cyclo[C(CH<sub>3</sub>)N(CH<sub>3</sub>)SiN(CH<sub>3</sub>)](ads) on Ru(10-11) was studied in optB88-vdW//rev-vdW-DF2 (remark: the same calculation in rev-vdW-DF2 missed its lab check), where its formation energy with CH<sub>4</sub>(g), NH<sub>3</sub>(g), SiH<sub>4</sub>(g) and H<sub>2</sub>(g) as reference species equals 1.14 eV.

an interstitial water molecule (undissociated or as an OH pair) in a-Ga<sub>2</sub>O<sub>3</sub> (at a site beside a void where it rests at charge 0 as a whole molecule, with O bonded to Ga at 2.20 Å, Fermi level at the conduction band minimum, against water vapour) was studied in DFT-HSE06 (remark: a learned potential made the glass; not checked against measurements, and a related check on crystals missed; without dispersion; one site in one model), where its energy of formation for charge state 0 equals -0.03 eV.

SiH2Cl adsorbed on Si-terminated tetragonal MoSi2(112) precovered with 16.9 Si per nm² (1.24 nm² cell) was studied in optB88-vdW//rev-vdW-DF2 (remark: the same calculation in rev-vdW-DF2 missed its lab check on clean surfaces; the surface itself rearranges; the layer rearranges into a lower form than its reference; the layer has a lower arrangement that the search missed), where its formation energy referenced to gas-phase SiH<sub>4</sub>, HCl and H<sub>2</sub> equals -1.80 eV.

Within rev-vdW-DF2, cyclo[C(CH<sub>2</sub>CH<sub>3</sub>)CH<sub>2</sub>CH<sub>2</sub>CH<sub>2</sub>CH<sub>2</sub>CH<sub>2</sub>](ads) on Mo(321) (remark: this method missed its lab check) is found to have a formation energy w.r.t. CH<sub>4</sub>(g) + H<sub>2</sub>(g) of 4.35 eV.

Within DFT-HSE06, fluorine incorporated in place of oxygen in an amorphous oxide of In, Ga and Zn in the atomic ratio 3:1:1 (at an O site originally bonded to Ga at 1.83 Å, In at 2.07 Å, In at 2.20 Å, Fermi level at the conduction band minimum, against ½F2 and ½O2) (remark: a learned potential made the glass; not checked against measurements; one site in one model; includes a lasting rearrangement of the glass) is found to have an energy of formation for charge state -1 of 1.42 eV.

Within RPBE//rev-vdW-DF2, TaF2 adsorbed on Al-terminated Al3Ta(110) (remark: the same calculation in rev-vdW-DF2 missed its lab check) is found to have an E<sub>form</sub> (ref. Ta(s), HF(g), H<sub>2</sub>(g)) of -1.86 eV.

Within rev-vdW-DF2, adsorbed CH<sub>3</sub>CCHCCH<sub>2</sub> on the Si-terminated (011) facet of PtSi (axes chosen so that b < a < c) (remark: this method missed its lab check) is found to have a formation energy w.r.t. CH<sub>4</sub>(g) + H<sub>2</sub>(g) of 4.28 eV.

Within DD-PBE0, an interstitial O2 molecule in amorphous InGaZnO4 (cooled at 3 K/ps) (at a site beside a void where it rests at charge 0 as a triplet O2 molecule, with O bonded to no metal, and O bonded to no metal, Fermi level at the conduction band minimum, against O2 gas) (remark: a learned potential made the glass; not checked against measurements, and a related check on crystals missed; without dispersion; one site in one model) is found to have an energy of formation for charge state 0 of 1.29 eV, an energy of formation for charge state -1 of 0.18 eV and an energy of formation for charge state -2 of -0.61 eV.

Within optB88-vdW//rev-vdW-DF2, Co(CH<sub>3</sub>N(CH<sub>3</sub>)CH<sub>2</sub>CHN(CH<sub>3</sub>)CH<sub>3</sub>) adspecies on the Si-terminated (111) surface of CoSi<sub>2</sub> (remark: the same calculation in rev-vdW-DF2 missed its lab check) is found to have a ΔE<sub>form</sub> (ref. Co(s), CH<sub>4</sub>(g), NH<sub>3</sub>(g), H<sub>2</sub>(g)) of 3.96 eV.

Within HSE06 (relaxed in HSE06), hydrogen interstitial defect in a-In-Zn-O, In/Zn = 1/1 (mean over sites, Fermi level at the conduction band minimum, against ½H2) (remark: a learned potential made the glass; not checked against measurements; some of its traps are shallow in r2SCAN, and may ionise in a larger cell) is found to have an energy of formation for charge state -1 of 0.77 eV and a q = -1 formation energy (hydride-only data for q = -1) of 1.30 eV.

Within HSE06 (relaxed in HSE06), interstitial Cl in amorphous In-Ga oxide (In:Ga = 3:1) (at a site where it rests at charge -1 as a chloride ion, with Cl bonded to In at 2.59 Å, In at 2.61 Å, In at 2.69 Å, In at 2.95 Å, Fermi level at the conduction band minimum, against ½Cl2) (remark: a learned potential made the glass; not checked against measurements; one site in one model; includes a lasting rearrangement of the glass) is found to have an energy of formation for charge state -1 of -0.41 eV.

Within RPBE//rev-vdW-DF2, CH3C(CH2)(CH3)N adsorbed on Si-terminated Mo5Si3(110) (remark: the same calculation in rev-vdW-DF2 missed its lab check) is found to have a formation energy referenced to gas-phase CH<sub>4</sub>, NH<sub>3</sub> and H<sub>2</sub> of 3.97 eV.

Within PBEsol on r²SCAN geometries, a neutral tantalum-site vacancy in TaN (space group #189) (rich limits set by the pure elements or spontaneous vacancies, ignoring other compounds) (remark: not checked against measurements) is found to have a formation energy under Ta-rich conditions of 2.95 eV and a formation energy under N-rich conditions of 0.26 eV.

F on O's site in amorphous In-Zn oxide (In:Zn = 1:5) (at an O site originally bonded to Zn at 1.96 Å, Zn at 1.99 Å, Zn at 2.01 Å, Zn at 2.09 Å, Fermi level at the conduction band minimum, against ½F2 and ½O2) was studied in HSE06 (relaxed in HSE06) (remark: a learned potential made the glass; not checked against measurements; one site in one model; includes a lasting rearrangement of the glass), where its energy of formation for charge state -1 equals 0.90 eV.

fluorine substituting for oxygen in amorphous indium zinc oxide with In:Zn = 2:1 (at an O site originally bonded to Zn at 1.98 Å, In at 2.12 Å, In at 2.12 Å, In at 2.59 Å, Fermi level at the conduction band minimum, against ½F2 and ½O2) was studied in HSE06 (relaxed in HSE06) (remark: a learned potential made the glass; not checked against measurements; one site in one model), where its energy of formation for charge state +1 equals -1.55 eV.

Within HSE06 (relaxed in HSE06), O interstitial in amorphous In-Ga-Zn-O (In:Ga:Zn = 3:2:1) (at a site where it rests at charge 0 as a peroxide ion, with O bonded to In at 2.12 Å, In at 2.18 Å, and O bonded to In at 2.19 Å, In at 2.25 Å, Fermi level at the conduction band minimum, against ½O2) (remark: a learned potential made the glass; not checked against measurements, and a related check on crystals missed; one site in one model) is found to have an energy of formation for charge state 0 of 0.65 eV and an energy of formation for charge state -2 of -0.62 eV.